1. Y2ScGaN4 (Pmm2): mBJ theoretical VBM–CBM gap 1.5 eV